Calculated properties

Within r²SCAN+rVV10, ReS2O9Cl [P-1] is found to have a magnitude of e²qQ/h at the Cl site of 34.6 MHz and a highest Cl NQR frequency of 17.4 MHz.

Within r²SCAN, Zr3Sn2 [P4/mbm] is found to have a principal EFG component Vzz at the Sn site of 9.16 ×10²¹ V/m² and a Sn-site field-gradient asymmetry parameter of 0.70.